First-principles data

formula	symmetry	functional	result
monoclinic Tl₂Y₂PaS₆	No. 12	r2SCAN+rVV10	site moments (Pa) 0.90 μB
orthorhombic Na₂CuVF₇	No. 62	r2SCAN+U	site moments (Cu) -0.76 μB; site moments (V) 1.51 μB
monoclinic Sr₂ZnNbO₆	No. 12	r²SCAN	site moments (Zn) 0.15 μB
Mg2HfFe9	R-3m	r²SCAN	site moments (Mg) -0.17 μB; site moments (Hf) -0.49 μB
YCo9Si2	I41/amd	r²SCAN	site moments (Y) -0.20 μB; site moments (Si) -0.08 μB
Hf4CrZn3	P4/mmm	r²SCAN	site moments (Cr) 1.91 μB
rhombohedral Sc₂CoZn₃	No. 166	r²SCAN	site moments (Sc) -0.18 μB; site moments (Co) 1.52 μB
cubic Co₅FeS₈	No. 216	r²SCAN	site moments (Fe) 2.98 μB
triclinic AgPt(PO₄)₂	No. 2	r²SCAN	site moments (Ag) 0.22 μB; site moments (Pt) 0.13 μB
tetragonal FeNi₅Pt₂	No. 139	r²SCAN	site moments (Fe) 3.20 μB; site moments (Pt) 0.22 μB
rhombohedral Li₂MnRh₃O₈	No. 166	r2SCAN+U	site moments (Mn) 2.78 μB; site moments (Rh) -0.19 μB
monoclinic NaNiRuF₆	No. 12	r2SCAN+U	site moments (Ru) 0.64 μB